According to r2SCAN, a Zn atom (bonded to 4 O; 3.24 Å from the defect) at an O vacancy holding one H (charge +1; as H on metal; the missing O was bonded to 1 Ga and 2 Zn; nearest metals Zn at 1.7 Å, Zn at 1.9 Å, Ga at 2.4 Å, Zn at 2.8 Å and Zn at 2.8 Å) in amorphous Ga-Zn-O with Ga:Zn = 1:5 (remark: such values missed their lab check; a learned potential made the glass) has a quadrupole coupling C_Q of ⁶⁷Zn of -14.8 MHz and a field-gradient asymmetry η of 0.58. According to B3LYP-D4/C-PCM, the second transition state in the aqueous cleavage of the Si-O bond of Si(CH3)2-O in the ring Si(CH3)2O(SiH2O)3 (a cluster model of a low-k organosilicate) by OH⁻ (3 further explicit waters, etchant at 1 mol/L, associative path; at this point: Si-O breaks) has a Si-O distance (bond to the leaving group) of 2.350 Å and a magnitude of the imaginary frequency of 110 cm-1. According to harmonic transition-state theory on optB88-vdW//rev-vdW-DF2, CHNH$_{2}$(ads) → NH$_{2}$(ads) + CH(ads) on Al-terminated ZrAl3-type ZrAl$_{3}$(110) (remark: the same calculation in rev-vdW-DF2 missed its lab check on barriers) has a log10 of the forward rate constant in s⁻¹ (200 °C) of 7.2, a log10 of the forward rate constant in s⁻¹ (300 °C) of 8.3, a log10 of the forward rate constant in s⁻¹ (400 °C) of 9.2 and a log10 of the backward rate constant in s⁻¹ (300 °C, per site at unit coverages) of -8.1. According to HSE06, the (Sr$_\text{Hf}$–F$_\text{O}$) defect complex in monoclinic HfO$_{2}$ (P2$_{1}$/c, no. 14) (charge 0, spin 1/2, on the O site with 3 Hf at a mean 2.08 Å, about C1 symmetry, nucleus: O with 2 Hf at 2.03 to 2.10 Å, 1 O at 2.09 Å and 1 Sr at 2.37 Å, with the most spin) (remark: this charge is never the stable one) has an isotropic ¹⁷O hyperfine coupling a of -54.6 MHz, an axial ¹⁷O hyperfine coupling b (A∥ = a + 2b) of -91.2 MHz, a quadrupole coupling eQVzz/h of ¹⁷O of -9.20 MHz, a field-gradient asymmetry η of 0.28, a net spin on the atom (in its Voronoi cell) of 0.560 electrons and a net s spin on the atom (in its PAW sphere) of 0.011 electrons. According to RPBE//r2SCAN+rVV10, the etch step (*O)2Si(OH)2 + H2O(g) + H2O(g) → (*O)Si(OH)3 + *OH + H2O(g) (H2O breaking the Si-O back bond, with a second H2O as the proton's relay; once the site has reacted with 1 H2O) on amorphous SiO$_{2}$ surface bearing 1.4 free OH groups per square nanometer (initial coordination shell of the reacting Si: 4 O at 1.61, 1.63, 1.63 and 1.64 Å, scissile bond 1.61 Å, supercell area 1.45 nm²) (remark: not checked against measurements; one patch of a glass that a learned potential made; one site of one small amorphous model; the surface is metastable, as it has a lower form) has a co-adsorption energy of both molecules before reaction (negative if bound) of -1.31 eV, a reaction energy (from the separated reactants to the separated products) of 0.15 eV, a reaction energy (from the separated reactants to the separated products, at the best site found) of -0.27 eV and a reaction energy (from the separated reactants to the adsorbed products, before desorption) of 0.12 eV. According to BEEF-vdW on rev-vdW-DF2 geometries, an ordered monolayer of the alkene C6H12 (Ge-H* + R-CH=CH2 → Ge-CH2CH2R*, R = butyl) on H-passivated Ge(111) surface with one H per top-layer Ge (remark: not checked against measurements; a small difference, which magnifies errors) has a reaction energy per added molecule (on going from 3.61 to 4.81 per nm², negative if favourable) of -1.2 eV. According to HSE06, B on Ge's site next to interstitial F in zinc-blende SiGe (F-43m) (an ordered alloy, charge -1, spin 1/2, about Cs symmetry, nucleus: Si with 4 Ge at 2.39 to 2.40 Å, 5.51 Å from the atom with the most spin) (remark: this charge is never the stable one; probably depends on the cell's size; the isotropic part lacks core polarization) has a principal ²⁹Si hyperfine value (smallest in size) of -45.1 MHz, a principal ²⁹Si hyperfine value (middle in size) of -45.2 MHz and a principal ²⁹Si hyperfine value (largest in size) of -54.9 MHz. According to optB88-vdW//rev-vdW-DF2, the reaction SiH2Cl2* → SiH2Cl* + Cl* on Si-terminated CoSi2(111) precovered with 5.4 Co per nm² (1.12 nm² cell) (remark: not checked against measurements; an adsorbed state may be short-lived; it may split as it lands) has a reaction energy (each species adsorbed separately) of -0.26 eV. According to r2SCAN+rVV10, a near-interface dangling-bond defect on a Si atom bonded to three O atoms, in SiO$_{2}$ on (001) silicon (model 2) (2.6 Å into the amorphous SiO2 from interface 1, total charge 0, reaction: Si• + HF → Si-F + H) (remark: one path at one site in one model; not checked against measurements) has a reaction energy from separated reactants to separated products of -1.18 eV. According to r2SCAN on HSE06 geometries, Be on Ga's site next to Cl on O's site in beta-Ga2O3 (C2/m) (charge +1, spin 1/2, on the Ga site with 4 O at a mean 1.84 Å and the O site with 3 Ga at a mean 1.91 Å, about C1 symmetry, nucleus: Ga with 4 O at 1.81 to 1.89 Å, 3.16 Å from the atom with the most spin) has a quadrupole coupling eQVzz/h of ⁶⁹Ga of 24.2 MHz and a net spin on the atom (in its Voronoi cell) of -0.003 electrons. At the PBEsol ΔSCF on r2SCAN+rVV10 geometries level, a surface O atom (bonded to H and 2 Al, and to Hf of the adsorbate; level with the adsorbate-free surface's top heavy atom) beside the adsorbed product of the step O-H* + O-Hf(OH)3* → (O)2Hf(OH)2* + H2O (earlier: HfCl4 binds at O-H and loses Cl as HCl, then H2O replaces the grafted group's Cl with OH, releasing HCl (three times)) on α-Al$_{2}$O$_{3}$ (0001) (hydroxylated, bridging OH: 15.3 nm⁻²) (adsorption density 0.73 nm⁻²) (remark: its lab check passed, but had no case like this; the product may have lower forms) shows a core-level O 1s binding energy (from the vacuum level of the adsorbate-free surface, calibrated to one measured line) of 536.40 eV and a core-level O 1s binding-energy shift (relative to the substrate's own line) of 2.06 eV. At the r2SCAN level, the Σ11 (332)[1-10] symmetric tilt grain boundary in bcc Mo (pulled along its normal at 0 K with the lateral lattice held, 38-site bicrystal 4.5 Å across at its narrowest with boundaries 13 Å apart, 450 eV cutoff, strain counted from the clean bicrystal's length) shows a distance between the Mo-Mo neighbours that the load stretches most (at the highest stress) of 3.20 Å, a radius of the largest void, to the nearest nucleus (at the highest stress) of 2.4 Å and a largest lateral slip between neighbouring atoms (at the highest stress) of 0.1 Å.